Computed values

compound	space group	theory	remark	net spin moment [μB per atom]
Ra3Er2O5Br2	I4/mmm	r2SCAN meta-GGA	4f moments left out	0.0
LaBi3Te6	C2/m	r2SCAN meta-GGA	-	0.0
ThCCl	C2/m	r2SCAN+D4	-	0.0
Li3Pb	Fm-3m	r2SCAN meta-GGA	-	0.0
Sr2GaGeP	Cmc2_1	HSE06 hybrid DFT	-	0.0
TiSnO4	P-421m	r2SCAN+rVV10	-	0.0
ScO	Fm-3m	r2SCAN+rVV10	-	0.0
SrPdCd2	Cmcm	r2SCAN meta-GGA	-	0.0
Zn15NbO16	Cm	r2SCAN meta-GGA	-	0.0
Fe6PbSi	P4/mmm	r2SCAN meta-GGA	-	2.0
Ba7ZnAs16S32	P1	HSEsol	-	0.0
CdZn2O3	Cc	r2SCAN meta-GGA	-	0.0